First-principles data

[r2SCAN on HSE06 geometries] α-aluminum(III) oxide, fluorine–hafnium complex (F_O–Hf_Al), charge -1, spin 1/2, about C1 symmetry, nucleus: Al with 1 F at 1.76 Å and 5 O at 1.93 to 2.01 Å, 3.01 Å from the atom with the most spin: quadrupole coupling constant CQ(²⁷Al) = -4.45 MHz, atomic spin population (Voronoi partitioning) = 0.074 electrons
[DD-PBE0 on HSE06 geometries] aluminium nitride, lithium–vacancy complex (Li_Al–V_N), charge 0, spin 1/2, about Cs symmetry, nucleus: Al with 4 N at 1.86 to 1.91 Å, 3.0 Å from the atom with the most spin, mean of 2 alike: quadrupole coupling constant CQ(²⁷Al) = -3.31 MHz, atomic spin population (Voronoi partitioning) = 0.004 electrons